When Se replacing Sn (SeSn) in antiperovskite Sr$_3$SnO in No. 221 (1/8 substitution) is calculated with HSEsol, the net spin moment of the cell is 1.996 μB and the largest spin moment on one atom is 0.024 μB.
We ran DD-r2SCANH on Ti replacing vanadium (Ti$_{V}$) in gurimite (barium orthovanadate) (1/4 substitution) and found that its net spin moment of the cell is 1 μB and its largest spin moment on one atom is 0.339 μB.
We ran r2SCAN+rVV10 on Bi replacing Hf (BiHf) in HfSe in No. 109 (1/18 substitution) (remark: doubtful: the moment doesn't fit the electron count, so bands are partly filled on this k-mesh) and found that its net spin moment of the cell is 0.631 μB and its largest spin moment on one atom is 0.071 μB.
When Sn replacing Sc (SnSc) (site 2 of 2) in cubic scandium oxide (1/16 substitution) is calculated with DFT (LDA), the net spin moment of the cell is 0.970 μB and the largest spin moment on one atom is 0.317 μB.
We ran HSE12 on a neutral Li interstitial defect (Li$_{i}$) in RuTlTeO$_6$ in No. 149 (27-atom supercell) and found that its net spin moment of the cell is 4 μB and its largest spin moment on one atom is 1.207 μB.
When Ga replacing Ge (GaGe) in Y$_2$GeMoO$_8$ in No. 82 (1/4 substitution) is calculated with DFT (LDA), the net spin moment of the cell is 1 μB and the largest spin moment on one atom is 0.133 μB.
We ran PBEsol+SOC on a neutral Al vacancy (VAl) in Cd$_4$Al$_6$O$_{12}$S in No. 217 (46-atom supercell) and found that its net spin moment of the cell is 3 μB, its largest spin moment on one atom is 0.515 μB and its largest orbital moment on one atom, in size is 0.002 μB.
When Fe substituting for Ir in SrCa2LaIr in P2/m (1 in 6) is calculated with r2SCAN+rVV10 (remark: doubtful), the net spin moment of the cell is 3.193 μB.